Computed values

DFT-r2SCAN run on PbS32Zn31 in P-43m finished: volumetric mass density = 4.24 g/cc, decomposition energy (negative if stable) = 24 meV per atom, cohesive energy E_c = 3.18 eV/atom
DFT-r2SCAN run on La2Ni3PdSb4 in P-4m2 finished: V/N = 21.3 Å^3/atom
DFT-r2SCAN run on AlGa2Ni3(0001) surface in P6/mmm finished: DFT-r2SCAN adsorption energy of atomic hydrogen = -0.89 eV
r2SCAN+U run on Ba7BiCu4Ir4O24 in P42 finished: shear modulus μ = 53 GPa, Young modulus = 137 GPa